DFT results

* hydroxylated monoclinic HfO2(-111), with 2.3 terminal OH and 2.3 bridging OH per nm², surface Hf atom (bonded to 6 O, and to N of the adsorbate; 1.8 Å below the adsorbate-free surface's top heavy atom; one of 2 alike) beside the adsorbed product of the step O-H* + HfCp(NMe2)3 → O-Hf(C5H5)(NMe2)2* + HNMe2, coverage 0.76 per nm²: r2SCAN+rVV10 (remark: the product may have lower forms) minimum Hf–O bond length 2.10 Å, longest Hf–O bond length 2.26 Å, Hf–N(ads) bond length 2.36 Å